Task: estimate the r2SCAN on HSE06 geometries result for a complex of an yttrium substitutional on hafnium and a lanthanum substitutional on hafnium in ordered Hf0.5Zr0.5O2 (#7) (polar orthorhombic phase, Hf and Zr in alternate (001) planes, charge -1, spin 1/2, about C1 symmetry, nucleus: Zr with 7 O at 2.03 to 2.28 Å, 2.07 Å from the atom with the most spin) (remark: this charge is never the stable one; the isotropic part is numerically unsure by about 3 MHz; the isotropic part lacks core polarization; in a test radical the isotropic part was over 25% off the all-electron value).
Answer: isotropic component of the ⁹¹Zr hyperfine tensor 12.7 MHz

Q: What does PBEsol on HSE06 geometries give for a complex of a silicon substitutional on zirconium and a chlorine substitutional on oxygen in monoclinic zirconia (#14) (charge 0, spin 1/2, on the O site with 3 Zr at a mean 2.09 Å, about C1 symmetry, nucleus: Zr with 7 O at 2.05 to 2.32 Å, 5.65 Å from the atom with the most spin) (remark: hardly checked against measurements for such a metal; this charge is never the stable one; much of the isotropic part may be the PAW potential's error; the isotropic part is numerically unsure by about 3 MHz; the orbital term is left out, and may be large; the isotropic part lacks core polarization)?
A: The isotropic component of the ⁹¹Zr hyperfine tensor is -6.76 MHz.